Computed values

- intermetallic Ta<sub>5</sub>Ga<sub>3</sub> (I4/mcm, No. 140), single Ga ↔ Ta site swap, charge: 0: r2SCAN formation energy of a close antisite pair 2.44 eV
- intermetallic CoPt<sub>5</sub> (Cmmm, No. 65), single Co ↔ Pt site swap, charge: 0: r2SCAN formation energy of a close antisite pair 0.27 eV
- FeB-type titanium monosilicide (Pnma, No. 62), single Si ↔ Ti site swap, charge: 0: r2SCAN formation energy of a close antisite pair 4.79 eV
- BiInS (C2/m), Bi and In on each other's sites, charge: 0: r2SCAN+rVV10 (remark: ends as another defect, in which an exchanged atom lies far from the site that it was given) formation energy of a close antisite pair 1.35 eV
- nickel palladium silicide Ni<sub>3</sub>PdSi<sub>4</sub> (P2<sub>1</sub>/m, No. 11), single Ni ↔ Pd site swap, charge: 0: r2SCAN formation energy of a close antisite pair 0.09 eV
- DyAgPb (P63mc), Ag and Pb on each other's sites, charge: 0: r2SCAN formation energy of a close antisite pair 1.70 eV
- delta-GeS2 (I41/acd), Ge and S on each other's sites, charge: 0: r2SCAN+rVV10 (remark: ends as another defect, in which an exchanged atom lies far from the site that it was given) formation energy of a close antisite pair 2.89 eV
- CuAl2-type Ta2Ni (I4/mcm), Ni and Ta on each other's sites, charge: 0: r2SCAN formation energy of a close antisite pair 2.65 eV
- intermetallic WPt<sub>9</sub>Al<sub>2</sub> (P4/mmm, No. 123), single Al ↔ W site swap, charge: 0: r2SCAN formation energy of a close antisite pair -0.03 eV
- Pd4S (P-421c), Pd and S on each other's sites, charge: 0: r2SCAN formation energy of a close antisite pair 2.58 eV
- Y2Pd2Cu15 (R-3m), Cu and Pd on each other's sites, charge: 0: r2SCAN formation energy of a close antisite pair -0.03 eV
- Ca2Ru2O7 (Fd-3m), Ca and Ru on each other's sites, charge: 0: r2SCAN formation energy of a close antisite pair 1.66 eV
- intermetallic WMo (Fd-3m, No. 227), single Mo ↔ W site swap, charge: 0: r2SCAN formation energy of a close antisite pair 0.00 eV
- Nb3Zn3N (Fd-3m), Nb and Zn on each other's sites, charge: 0: r2SCAN formation energy of a close antisite pair 3.02 eV
- SrAl4O7 (C2/c), Al and Sr on each other's sites, charge: 0: r2SCAN (remark: ends as another defect, in which an exchanged atom lies far from the site that it was given) formation energy of a close antisite pair 4.86 eV
- antimony trisulfide (C2/m, No. 12), single S ↔ Sb site swap, charge: 0: r2SCAN+rVV10 formation energy of a close antisite pair 1.56 eV